According to PBE, PbRu2SnO6 (space group P4/mmm, no. 123) has a spin polarization near the Fermi level of -9.78 %. According to PBE, ordered Sc0.5Al0.5N (space group P3m1, no. 156) (uniaxial strain ∥ [11-20]: +1.2%) has a theoretical band-gap energy of 3.1 eV. According to WC, Li2NbBiSe6 (space group R-3) has a theoretical band-gap energy of 0.0 eV. At the PBE level, WAs2 (space group C2/m, no. 12) (uniaxial strain ∥ [100]: +3%) shows a cell volume per atom of 18 Å^3/atom. According to HSEsol, CaCdBr4 (space group C2/m, no. 12) (same cell size and shape as CaCdCl4) has a theoretical band-gap energy of 4.1 eV. According to PET-OMat-S (machine-learned potential), Pd5AuSn2 (space group Amm2, no. 38) (remark: without LO-TO splitting) has a maximum zone-center phonon frequency (no LO-TO splitting) of 182 cm^-1. At the PBEsol level, ZrTa2C3 (space group C2/m, no. 12) (remark: doubtful: it includes the strain energy of another functional's geometry) shows a ΔHf of -0.8 eV per atom. According to PBE, WC-type VN has an average Fermi velocity of 2.503 10⁵ m/s, a Voigt–Reuss–Hill shear modulus of 260.0 GPa, an E_VRH of 618.7 GPa, an elastic stiffness coefficient c11 of 623.2 GPa, an elastic stiffness coefficient c12 of 187.5 GPa and an elastic stiffness coefficient c13 of 124.7 GPa. When VN (Fm-3m) is measured, the shear modulus is 159 GPa (isotropic average). When VN (NaCl type, Fm-3m) is measured, the Young's modulus is 357 GPa.